Calculated properties

According to rSCAN, an isolated sheet of WMoSeS2Te (uniaxial strain ε_xx = -0.8%, x ∥ shortest lattice vector) (remark: doubtful) has an IP of 6.2 eV.
At the PBEsol level, a sheet of InS shows an IP of 6.4 eV.
At the LDA level, a sheet of ZrSSe shows an IP of 6.0 eV.
According to WC, a sheet of Pb2SSe (remark: doubtful) has an IP of 4.5 eV.
At the HSE06 level, a sheet of NiPO3 (remark: not the ground state) shows an IP of 8.5 eV.
According to r2SCAN, an isolated sheet of Mo2SeS3 (both in-plane lattice constants changed by -0.8%) (remark: doubtful) has an IP of 5.7 eV.
At the PBE level, an isolated sheet of VAsBr (remark: doubtful: the smearing may have much effect on the result) shows an IP of 4.0 eV.
According to PBE, a sheet of In5GaTe6 has an IP of 5.4 eV.
At the HSE06@PBE level, an isolated sheet of SnSSe (ε_yy = +2.25%, other strain components zero, y in-plane and ⊥ shortest lattice vector) shows an IP of 6.6 eV.
At the r2SCAN level, an isolated sheet of W2S3Se (remark: doubtful) shows an IP of 5.5 eV.
At the vdW-DF2 level, a sheet of GaSe (+0.75% biaxial strain in its plane) shows an IP of 6.0 eV.
At the PBEsol level, an isolated sheet of zirconium dibromide (at the lattice parameters of ZrI2) shows an IP of 4.2 eV.
At the PBE level, a sheet of GeBiInS4 (remark: doubtful) shows an IP of 6.1 eV.
At the PBE level, a sheet of MoS3 shows an IP of 6.2 eV.
At the HSE06@PBE level, an isolated sheet of WRe2S6 shows an IP of 5.1 eV.
At the BLYP level, an isolated sheet of CdTeMoO6 shows an IP of 7.9 eV.
According to r2SCAN, an isolated sheet of BiSbSeTe2 has an IP of 5.4 eV.
At the LDA level, an isolated sheet of WMoTe4 shows an IP of 5.0 eV.
According to PBE, a sheet of CdPb5O6 (remark: doubtful) has an IP of 4.6 eV.
According to WC, a sheet of GeBi2Te4 (remark: doubtful) has an IP of 4.6 eV.
At the PBEsol level, an isolated sheet of Sn2SO (both in-plane lattice constants changed by +1%) (remark: doubtful) shows an IP of 5.2 eV.
According to rev-vdW-DF2, an isolated sheet of GeSiCS (remark: doubtful) has an IP of 4.2 eV.
According to r2SCAN, a sheet of Sb2AsPO8 (remark: doubtful) has an IP of 6.9 eV.
At the PBEsol level, an isolated sheet of HfSSe shows an IP of 5.8 eV.
At the PBE+SOC level, an isolated sheet of gallium(II) sulfide shows an IP of 6.3 eV.
At the PBE level, an isolated sheet of In3GaS4 (both in-plane lattice constants changed by +1%) (remark: doubtful) shows an IP of 6.4 eV.
According to TPSS, a sheet of WMoS4 (-1.5% biaxial strain in its plane) has an IP of 5.8 eV.
According to r2SCAN, a sheet of ScAsSe2Te (on the lattice of ScSbSe2Te) (remark: doubtful) has an IP of 5.2 eV.
According to HSE03, an isolated sheet of MoSSe has an IP of 5.9 eV.
At the PW91 level, a sheet of SnPtS4 (+1% biaxial strain in its plane) shows an IP of 6.2 eV.
According to PBEsol, an isolated sheet of WMoSSe3 (remark: doubtful) has an IP of 5.2 eV.
According to PBE, an isolated sheet of WMoSe4 has an IP of 5.2 eV.